NaBaSeF (space group P4/nmm) by r2SCAN (remark: doubtful) → reciprocal of the direction-averaged inverse hole effective mass 1.036 mₑ
ordered ZnIn0.5Ga0.5 (space group P4/mmm, No. 123) by r2SCAN → heat of formation 0.14 eV/atom
niobium disulfide (NbS2) (space group R-3m, No. 166), (0001)-plane biaxial strain: -0.5% by r2SCAN+D3(BJ) → computed band gap Eg 0.00 eV; vs experiment: unstrained NbS2 (2H, P63/mmc): band gap = 0 eV (a metal, no gap)
CuAu2Ta (space group P4/mmm, No. 123) by HSE06 → computed band gap Eg 0.00 eV